Simulation summary

Task: estimate the rev-vdW-DF2 result for CH2 adsorbed on CO-precovered Rh(111) with 9.9 CO per nm² (1.01 nm² cell).
Answer: closest C(ads)–Rh(surf) contact 2.03 Å and r(C–H) within the adsorbate 1.10 Å